Simulation summary

ZnGaInO<sub>4</sub> in P2/m, substitutional phosphorus on the oxygen site, Ga and Zn arranged in rows, Cs-symmetric defect in the -1 charge state / PBEsol at r2SCAN's lattice (remark: the structure may be metastable in r2SCAN) / bond length P-Zn (at the defect): 2.160 Å